Computed values

crystal	symmetry	case	method	remark	result
bare TiO2-terminated tetragonal SrTiO3(001)	-	etch step *Ti + *OH + HBr(g) → *Ti-Br + H2O(g) (HBr turning OH into H2O, with its Br going to Ti; once the site has reacted with 1 HBr), cell area 1.21 nm²	transition-state theory on ωB97M-V//r²SCAN+rVV10	not checked against measurements; a barrierless path may exist; the products lie above the transition state; the reference surface relaxed to a lower form	common logarithm of the elementary-step rate constant in s⁻¹ at 25 °C, referenced to the adsorbed state 9.4; common logarithm of the elementary-step rate constant in s⁻¹ at 250 °C, referenced to the adsorbed state 10.9; common logarithm of the elementary-step rate constant in s⁻¹ at 600 °C, referenced to the adsorbed state 11.7
GaSb(110) clean surface	-	reaction P (adatom) + Sb (top layer) → P (top layer) + Sb (adatom) (an adatom's exchange into the top layer), surface supercell of 1.58 nm²	r²SCAN+rVV10	-	ZPE contribution to the activation energy -0.01 eV; zero-point vibrational energy (ZPVE) correction to the reaction energy 0.00 eV
amorphous Si2N2O (1.7 NH2/nm², 3.4 OH/nm², 3.4 NH/nm²)	-	reaction N-H* + HfCp(NMe2)3 → N-Hf(C5H5)(NMe2)2* + HNMe2 (HfCp(NMe2)3 = (cyclopentadienyl)tris(dimethylamido)hafnium), supercell area of 1.18 nm²	r²SCAN+rVV10	this method missed its lab check on barriers; a lower path may exist; its edge-sharing tetrahedra may be unusually reactive; one patch of a glass that a learned potential made; the slab has a lower form	energy barrier with respect to the adsorbed state 0.61 eV; ETS relative to the separated reactants -0.40 eV
carbon dangling bond (C on a top-layer Si site, with three C neighbors) near the interface between SiO2 and the polar faces of 4H-SiC (model 4)	-	0.9 Å into the 4H-SiC from interface 1, the Si face, (0001), of 4H-SiC against SiO2, total charge +1, reaction: C-H + H in a bond of the channel → bare C + H2	HISS	one path at one site in one model; the bonds that change differ from those named; the reactants have a lower arrangement; the same calculation in HSE06 missed its lab check	forward reaction barrier 1.88 eV; energy difference between final and initial states, E_f − Ei 1.09 eV
splitting of adsorbed cyclo[CH(SiCl2)CHCHCHCH] into adsorbed Cp and adsorbed SiCl2 on the Co/Si-terminated (110) facet of CoSi2	-	-	harmonic transition-state theory on optB88-vdW//rev-vdW-DF2	the same calculation in rev-vdW-DF2 missed its lab check on barriers; the saddle has no imaginary mode on a rigid slab	log10 kf(200 °C) in s⁻¹ 4.0; log10 kf(300 °C) in s⁻¹ 5.4; log10 kf(400 °C) in s⁻¹ 6.5; log10 of the backward rate constant in site⁻¹ s⁻¹ at 300 °C and unit coverages 7.5
the gas-phase dissociation CrF⁻ → Cr⁻ + F	-	-	ωB97M-V//ωB97X-D3(BJ)	not checked against measurements	dissociation energy at 0 K 5.32 eV
gas-phase reaction In(SH)3 → In(SH)2 + SH	-	-	PBE0-D3(BJ)	-	In-S bond length to the leaving ligand in the reactant 2.378 Å; sum of Wiberg-Mayer bond orders to the leaving ligand 1.01; relaxed force constant of the dissociating bond 188 N/m; Bader fragment charge of the leaving ligand before dissociation -0.43 e; electronic bond dissociation energy without fragment relaxation 309 kJ/mol
the reaction Mo(NH3)Br4* → Mo(NH3)Br3* + Br* on Mo/N-terminated β-Mo2N(001)	-	-	RPBE//rev-vdW-DF2	this method puts whole depositions too far uphill	ΔEr (each adsorbed species calculated separately) -0.03 eV
BaCu8As4	I4/m, tetragonal	r2SCAN-relaxed structure	HSE06 + Boltzmann transport with a constant mean free path	the same calculation in r2SCAN missed its lab check; so anisotropic that a polycrystal's value can lie far from the mean	apparent Hall density at T = 295 K based on the magnitude of the average RH 1.44 ×10²² cm⁻³; ratio of Hall mobility to mean free path (in nm) at 295 K 1.84 cm² V⁻¹ s⁻¹
hydrogenated amorphous silicon-carbon alloy (a-SiC:H) with 42 at.% H (model composition Si40C44H60)	-	reaction Si-C + HF → Si-F + H-C of one molecule with one Si-C bond, at one 1.91 Å bond picked for a low product, with the attacked Si bonded to 1 H and 3 C, and the leaving C to 1 H and 3 Si at angles of 101°, 103° and 131° to the bond	rev-vdW-DF2 on r²SCAN+rVV10 geometries	not checked against measurements; the glass is a bond-switching model	energy of the molecular precursor state relative to the gas-phase molecule plus the empty glass -0.21 eV
Si44N62H26 model of a-SiN:H with 20% hydrogen content	-	reaction Si-N + CH3OH → Si-OCH3 + H-N of one molecule with one Si-N bond, at one 1.79 Å bond picked for a low transition state and for a low product, with the attacked Si bonded to 1 H and 3 N, and the leaving N to 1 H and 2 Si at angles of 109° and 136° to the bond, before the molecule comes	r²SCAN+rVV10	the glass is a bond-switching model	Bader atomic charge Q of the attacked silicon centre 3.00 e; Bader charge on the leaving N atom -1.95 e
amorphous Ga-Zn oxide (Ga:Zn = 1:5)	-	O atom (bonded to 4 Zn; 2.75 Å from the defect) at interstitial H (charge -1; as H on metal; nearest metals Zn at 1.7 Å, Zn at 2.0 Å, Zn at 2.2 Å, Zn at 3.0 Å and Ga at 3.2 Å)	r2SCAN	not checked against measurements; a learned potential made the glass; usually not the lowest form at this charge; without the cell's charged background, about 0.2 eV higher per unit of positive charge; with the core hole its sign may differ	O 1s binding energy shift in the initial-state approximation, relative to the O mean in the pristine film -0.09 eV; initial-state contribution to the O 1s binding energy shift, referenced to the same atom with no defect present -0.15 eV